Calculated properties

## Fe6CoPt (P4/mmm)
EAM (force field) results
average volume per atom: 11 Å³/atom

## PbAl2HfO6 (P4/mmm), at 2 GPa
DFT-PBE results
electron effective mass m*: 0.51 m₀